DFT results

Crystal  Symmetry  Method  Calculated band gap [eV]
Bi1 K1 Po2  R-3m  DFT-HSE06  0.9
Sr10Fe10O29 (strontium iron oxide)  Pmmm  DFT-HSE06  0.0